DFT results

According to HSE06 hybrid DFT, tetragonal Cu4SrGe3 [P4/mmm] has a ΔH_f of -0.18 eV atom⁻¹.
According to rev-vdW-DF2, tetragonal Ni3PdPt3Fe7 [P4mm] has an average DOS within approximately ±0.4 eV of the Fermi level of 0.863 states/eV per atom, a spin polarisation near the Fermi level of -44.16 % and a largest atomic spin magnetic moment of 2.767 μ_B.
According to HSE06 hybrid DFT, MgTiF6 [Fm-3m] has a calculated E_g (direct) of 6.775 eV.
According to GGA-PBEsol, tetragonal NaClF [I4/mmm] has an electron band mass of 0.89 mₑ.
At the r2SCAN0 level, trigonal Cd6Pb2S7Se [P3m1] shows a calculated E_g (direct) of 2.770 eV and an optical transition energy (median) of 6.962 eV.
At the GGA-PBEsol level, hexagonal NiSrO3 [P63/mmc] ((11-20) in-plane biaxial strain of +2.4%, no out-of-plane cell relaxation) (remark: doubtful) shows an electron band mass of 1.31 mₑ.
According to r2SCAN meta-GGA, Mg2CuInS4 [I-42m] has a ΔH_f of -1.14 eV atom⁻¹.
According to GGA-PBE, orthorhombic Ni4Y3Si4 [Immm] has an a of 4.029 Å, a b-axis length of 6.583 Å and a lattice parameter c of 13.28 Å.